DFT results

Crystal  Case  Method  Result
the gas-phase ligand exchange NbBr5 + AlI3 → NbBr4I + AlBrI2  -  ωB97X-D3(BJ)  Al-Br distance (new bond in the second product) 2.23 Å; Al-Br Mayer bond order (new bond in the second product) 1.26; Hirshfeld charge on the Al in the second product 0.38 e
initial complex of NbBr5 with AlCl3 on the gas-phase ligand-exchange pathway to NbBr4Cl + AlBrCl2  2S+1 = 1  ωB97X-D3(BJ)  Al-Br distance (bond that the reaction forms) 2.49 Å; Al-Br Mayer bond order (bond that the reaction forms) 0.56
transition state for the gas-phase ligand-exchange reaction TaBr5 + AlH3 → TaHBr4 + AlH2Br  reaction step 2 of 2 on the singlet potential energy surface  ωB97X-D3(BJ)  Al-Br distance (bond that the reaction forms) 2.39 Å; Al-Br Mayer bond order (bond that the reaction forms) 0.71
BBr2CH3···Al(CH3)2Br product complex formed by gas-phase ligand exchange between BBr3 and Al(CH3)3  2S+1 = 1  ωB97X-D3(BJ)  Al-Br distance (bond that the reaction forms) 2.45 Å; Al-Br Mayer bond order (bond that the reaction forms) 0.62